First-principles data

Sr3CaO4 in Cmmm, no. 65 was studied in r²SCAN, where its lowest Γ-point phonon frequency excluding acoustic modes (imaginary reported as negative) equals 110.0 cm-1.

CsBrF6 in R-3m, no. 166 was studied in GGA-PBEsol (remark: doubtful: two programs disagree under PBEsol), where its lowest Γ-point phonon frequency excluding acoustic modes (imaginary reported as negative) equals 26.93 cm-1.

Within GAM, CuAgZnGeS4 in I-4 is found to have a lowest Γ-point phonon frequency excluding acoustic modes (imaginary reported as negative) of 59.45 cm-1.

Within r²SCAN, Ge3Se4O2 in P1, no. 1 (+2.4% biaxial strain parallel to (010)) is found to have a lowest Γ-point phonon frequency excluding acoustic modes (imaginary reported as negative) of 47.62 cm-1, a mean clamped-ion dielectric constant of 6.280 and a mean long-wavelength refractive index of 2.506.

Within GGA-PBEsol, ZrAuAl in F-43m is found to have a lowest Γ-point phonon frequency excluding acoustic modes (imaginary reported as negative) of 194.1 cm-1.

Within r²SCAN, Fr2CuAgTiS4 in C222, no. 21 (-2% uniaxial deformation along [010]) is found to have a lowest Γ-point phonon frequency excluding acoustic modes (imaginary reported as negative) of 23.33 cm-1, a mean clamped-ion dielectric constant of 4.933 and a mean long-wavelength refractive index of 2.221.

Within HSE, Mn3AuN in Pm-3m, no. 221 (remark: not the ground state) is found to have a lowest Γ-point phonon frequency excluding acoustic modes (imaginary reported as negative) of 125.8 cm-1.

SiGe in P63mc was studied in GGA-PBEsol, where its lowest Γ-point phonon frequency excluding acoustic modes (imaginary reported as negative) equals 61.18 cm-1.